DFT results

r2SCAN+rVV10 gives La2SnSb [R-3m] a density of 6.16 g/cm³, an energy above competing phases of 137 meV/atom, a cohesive energy of 4.77 eV/atom and a states at Fermi level of 0.70 per eV per atom.
DFT (r2SCAN) predicts that CdIr2O6 [P-31m] has a density of 8.90 g/cm³, an energy above competing phases of 63 meV/atom and a cohesive energy of 4.49 eV/atom.
DFT (r2SCAN) predicts that Ta4CN3 [Pm-3m] has a density of 15.04 g/cm³, an energy above competing phases of 284 meV/atom, a cohesive energy of 7.63 eV/atom and a states at Fermi level of 0.39 per eV per atom.
In experiments on InAs (F-43m), the density is 5.667 g/cm³ (cubic, 300 K) and the cohesive energy is 2.82 eV per atom (enthalpy of atomisation). r2SCAN+rVV10 predicts that InAs has a density of 5.60 g/cm³, an energy above competing phases of -274 meV/atom and a cohesive energy of 3.21 eV/atom.
DFT (r2SCAN) gives InAsSe [P3m1] a density of 5.17 g/cm³, an energy above competing phases of 77 meV/atom and a cohesive energy of 2.99 eV/atom.
DFT (r2SCAN) predicts that La3Rh4P4 [Immm] has a density of 7.72 g/cm³, an energy above competing phases of 16 meV/atom, a cohesive energy of 5.62 eV/atom and a states at Fermi level of 0.38 per eV per atom.
DFT (r2SCAN) predicts that MgGaO(BO3) [Pnma] has a density of 4.27 g/cm³, an energy above competing phases of -4 meV/atom and a cohesive energy of 5.71 eV/atom.
DFT (r2SCAN) predicts that NaLiAs2S4 [P1] has a density of 2.94 g/cm³, an energy above competing phases of 5 meV/atom and a cohesive energy of 3.22 eV/atom.
DFT (r2SCAN) gives BiCuOS [P4/nmm] a density of 8.29 g/cm³, an energy above competing phases of -27 meV/atom and a cohesive energy of 3.76 eV/atom.
DFT (r2SCAN) predicts that TiSn(BO3)2 [R-3] has a density of 4.24 g/cm³, an energy above competing phases of 60 meV/atom and a cohesive energy of 6.21 eV/atom.
DFT (r2SCAN) gives TiWB [C2/m] a density of 10.99 g/cm³, an energy above competing phases of 69 meV/atom, a cohesive energy of 6.83 eV/atom and a states at Fermi level of 0.55 per eV per atom.
DFT (r2SCAN) gives CaBN [Cmcm] a density of 2.86 g/cm³, an energy above competing phases of 84 meV/atom, a cohesive energy of 5.39 eV/atom and a states at Fermi level of 0.19 per eV per atom.
r2SCAN+rVV10 gives MgSb4Te7 [P-3m1] a density of 6.08 g/cm³, an energy above competing phases of 9 meV/atom and a cohesive energy of 2.79 eV/atom.
r2SCAN+rVV10 gives AgGa5O8 [F-43m] a density of 6.43 g/cm³, an energy above competing phases of 154 meV/atom, a cohesive energy of 4.74 eV/atom and a states at Fermi level of 0.04 per eV per atom.
r2SCAN+rVV10 gives AlGeTe [R-3m] a density of 4.47 g/cm³, an energy above competing phases of -36 meV/atom and a cohesive energy of 3.77 eV/atom.
DFT (r2SCAN) predicts that Ag8Zn3CoSc4F28 [P-1] has a density of 4.99 g/cm³, an energy above competing phases of 14 meV/atom and a cohesive energy of 4.30 eV/atom.
DFT (r2SCAN) gives Rb24Pb7SnF48 [P-1] a density of 4.57 g/cm³, an energy above competing phases of 21 meV/atom and a cohesive energy of 3.79 eV/atom.
DFT (r2SCAN) predicts that Ba3Co2O7 [Ccce] has a density of 6.35 g/cm³, an energy above competing phases of 103 meV/atom and a cohesive energy of 5.04 eV/atom.
DFT (r2SCAN) gives BaCu2Te2 [Pnma] a density of 6.66 g/cm³, an energy above competing phases of 27 meV/atom and a cohesive energy of 3.74 eV/atom.
DFT (r2SCAN) gives Hf4CoBi2 [I4/mcm] a density of 12.64 g/cm³, an energy above competing phases of -34 meV/atom, a cohesive energy of 5.29 eV/atom and a states at Fermi level of 0.42 per eV per atom.
r2SCAN+rVV10 predicts that HfTaGe [I4/mmm] has a density of 13.24 g/cm³, an energy above competing phases of 10 meV/atom, a cohesive energy of 7.02 eV/atom and a states at Fermi level of 0.38 per eV per atom.
r2SCAN+rVV10 predicts that Ga11RuSe30 [P1] has a density of 5.14 g/cm³, an energy above competing phases of 76 meV/atom and a cohesive energy of 3.30 eV/atom.
DFT (r2SCAN) gives Ba3Si6O9N4 [P3] a density of 4.18 g/cm³, an energy above competing phases of -14 meV/atom and a cohesive energy of 6.22 eV/atom.
DFT (r2SCAN) predicts that AgZn4 [P21/m] has a density of 8.38 g/cm³, an energy above competing phases of 5 meV/atom, a cohesive energy of 1.78 eV/atom and a states at Fermi level of 0.20 per eV per atom.
DFT (r2SCAN) gives CoCu3Al4 [P4/mmm] a density of 5.95 g/cm³, an energy above competing phases of 20 meV/atom, a cohesive energy of 4.15 eV/atom and a states at Fermi level of 0.16 per eV per atom.
Measurements on Fe2O3 (R-3c) find a density of 5.24 g/cm³ (α, mineral) and a cohesive energy of 2403.8 kJ/mol (atomization enthalpy from thermochemical formation enthalpies). r2SCAN+rVV10 predicts that alpha-Fe2O3 has a density of 5.36 g/cm³ and a cohesive energy of 5.41 eV/atom.
DFT (r2SCAN) gives La3AlC3 [Pmma] a density of 5.18 g/cm³, an energy above competing phases of -14 meV/atom, a cohesive energy of 5.83 eV/atom and a states at Fermi level of 0.48 per eV per atom.
DFT (r2SCAN) gives YPtGe [Pnma] a density of 10.19 g/cm³, an energy above competing phases of -82 meV/atom, a cohesive energy of 5.79 eV/atom and a states at Fermi level of 0.39 per eV per atom.
r2SCAN+rVV10 predicts that K2Sr(SeO4)2 [R-3m] has a density of 3.91 g/cm³, an energy above competing phases of -20 meV/atom and a cohesive energy of 4.22 eV/atom.
DFT (r2SCAN) predicts that Cu4SnGe [Cmcm] has a density of 8.57 g/cm³, an energy above competing phases of 34 meV/atom, a cohesive energy of 3.75 eV/atom and a states at Fermi level of 0.33 per eV per atom.
DFT (r2SCAN) gives Nd2Ni12Ge8H [P3m1] (no spin) a density of 8.53 g/cm³ and a states at Fermi level of 0.697 per eV per atom.
r2SCAN+rVV10 gives ScSbS3 [R-3m] a density of 3.80 g/cm³ and a cohesive energy of 4.42 eV/atom.